DFT results

r2SCAN meta-GGA gives a Zn atom (with a share of the trapped electrons; neighbours O at 1.94, 1.96 and 2.12 Å; nearest metal In at 2.57 Å; 2.65 Å from the defect) at interstitial H (charge -1; as a hydroxyl; nearest metals Ga at 2.5 Å, Ga at 2.6 Å, Zn at 2.6 Å, In at 2.8 Å and Ga at 2.8 Å) in amorphous oxide with a metal composition of In:Ga:Zn = 1:2:1 (remark: a learned potential made the glass; it may ionize in a larger cell; metals trap two of the electrons, and in HSE06 such forms are almost never as stable as charge +1) a gain of s electrons in the atom's sphere (relative to the same atom without the defect) of 0.06.
r2SCAN+rVV10 gives wurtzite AlN co-doped with In (8.33% of cation sites) and Y (8.33% of cation sites) (0 GPa, Al40In4Y4N48 quasirandom supercell, single configuration) a volume per cation site of 22.53 Å³, a c/a ratio of 1.592 and a mean internal parameter u of 0.3834.